{"formula": "Fe3Sn", "case": "(10-10) thin film, roughly 9 Å in thickness, outermost Sn sites occupied by Pb", "xc": "MS-PBEl", "magnetization M [Bohr magnetons per atom]": 1.8}
{"formula": "rhombohedral CsRb2Ag3P2", "sg": "R-3m", "xc": "HSE06", "formation energy per atom [eV atom⁻¹]": -0.4}
{"formula": "V7PbAl4C4", "sg": "Cm", "case": "far pair", "xc": "GGA-PBEsol", "d_min(Pb–Pb) [Å]": 4.631}
{"formula": "orthorhombic GaBP2", "sg": "Pmc21", "xc": "r²SCAN", "a [Å]": 3.472, "b-axis lattice constant [Å]": 6.176, "c-axis lattice parameter [Å]": 5.822}
{"formula": "rhombohedral Co2AgAl4", "sg": "R3m", "case": "substitutional Pt on the Co site (Pt_Co) (3-fold site), 1-in-8 replacement", "xc": "r²SCAN", "average DOS within approximately ±0.4 eV of the Fermi level [states/eV per atom]": 0.459, "spin polarization near E_F [%]": -28.13, "net magnetic moment of the simulation cell (spin only) [μ_B]": 7.513, "largest on-site spin moment [μ_B]": 1.535}
{"formula": "orthorhombic SrIn2Bi", "sg": "Pmmn", "case": "(0 0 1) face, slab thickness = 15.2 Å", "xc": "HSE06", "remark": "doubtful: it includes the strain energy of another functional's geometry", "surface energy [J/m²]": 0.5}
{"formula": "monoclinic ordered W0.25Mo0.75S1.5Te0.5", "sg": "Pm", "case": "substitutional Fe on the Mo site (Fe_Mo) (site 1 of 3), 1-in-6 replacement", "xc": "HSE06", "calculated energy of the lowest unoccupied state relative to the highest occupied state [eV]": 0.031, "net magnetic moment of the simulation cell (spin only) [μ_B]": 2, "largest on-site spin moment [μ_B]": 3.159}
{"formula": "orthorhombic Sr2Au3Ga4Bi", "sg": "C222", "xc": "HSE06", "average DOS within approximately ±0.4 eV of the Fermi level [states/eV per atom]": 0.324}
{"formula": "rhombohedral Li4ZnN2", "sg": "R-3m", "case": "(11-20) face, slab thickness = 7.2 Å", "xc": "HSE06", "calculated band gap [eV]": 2.3}
{"formula": "orthorhombic TiVO4", "sg": "Pmma", "xc": "r²SCAN", "remark": "doubtful: the average over energy may be far from the value at the Fermi level itself, and can even change the other way", "average DOS within approximately ±0.4 eV of the Fermi level [states/eV per atom]": 0.226}
{"formula": "α-TeVO4", "sg": "P21/c", "xc": "r2SCAN+D3(BJ)-ATM", "largest on-site spin moment [μ_B]": 0.805}
{"formula": "orthorhombic Mn2Fe2Pd5PtNi6", "sg": "Fmmm", "xc": "GGA-PBEsol", "avg. distance from Pd to its 12 NNs [Å]": 2.618}
{"formula": "orthorhombic Hf2Zr2SiC2", "sg": "Cmcm", "xc": "GGA-PBEsol", "average DOS within approximately ±0.4 eV of the Fermi level [states/eV per atom]": 0.458, "arithmetic mean of the Voigt and Reuss shear moduli [GPa]": 106.1, "polycrystalline Young's modulus (Hill) [GPa]": 265.7, "ω_max(Γ) of the simulation cell [cm-1]": 579.8, "enthalpy of mixing ΔH_mix from the Cmcm end members Zr4SiC2 and Hf4SiC2 [meV per atom]": 17.55, "VRH Poisson's ratio": 0.252}
{"formula": "orthorhombic Ti2MoGe6", "sg": "C222", "case": "substitutional Hf on the Ti site (Hf_Ti), 1-in-8 replacement", "xc": "r²SCAN", "substitution energy [eV]": 0.1}
{"formula": "tetragonal MgAuCu2", "sg": "P4/mmm", "case": "neutral Mg antisite on the Au site (Mg_Au), 32-atom simulation cell", "xc": "r2SCAN+SOC", "average DOS within approximately ±0.4 eV of the Fermi level [states/eV per atom]": 0.300}
{"formula": "tetragonal LaYSbO2", "sg": "I4mm", "case": "neutral Sb monovacancy (V_Sb), 25-atom supercell, referenced to the pure elements", "xc": "r²SCAN", "remark": "doubtful: the cell's symmetry or starting geometry may have kept it from a lower structure", "E_f [eV]": 1.1}